First-principles data

ordered BiSbSe0.5Te2.5 (Pm), two-dimensional crystal, 3L
functional: PBE+D3(BJ)
average electron effective mass: 0.09 m0

Na2CoSnO4 (C2/m)
functional: DFT-r2SCAN
average electron effective mass: 0.36 m0

Mo2S3Se (P21/m)
functional: r2SCAN+rVV10
remark: doubtful
average electron effective mass: 0.63 m0

ordered W0.5Mo0.5O3 (Pm), two-dimensional crystal, 2L
functional: rev-vdW-DF2
average electron effective mass: 0.52 m0

tin(II) oxide (SnO) (Pmn21)
functional: rev-vdW-DF2
average electron effective mass: 0.34 m0

ordered CsGaTe0.5S1.5 (P1)
functional: DFT-PBE
average electron effective mass: 0.80 m0

SnSi3O8 (C2)
functional: SCAN
average electron effective mass: 0.71 m0

Y3NbO7 (Cmcm)
functional: DFT-PBE
remark: doubtful
average electron effective mass: 1.88 m0

BiAsF10 (P4/m)
functional: DFT-r2SCAN
average electron effective mass: 1.23 m0

ordered Cs0.75Rb0.25BaI3 (Pm)
functional: vdW-DF-C09
average electron effective mass: 0.73 m0

BaSrHfTiO6 (I-4)
functional: DFT-PBEsol
average electron effective mass: 0.65 m0

Ge4STeSe2 (Pm)
functional: r2SCAN+rVV10
average electron effective mass: 0.29 m0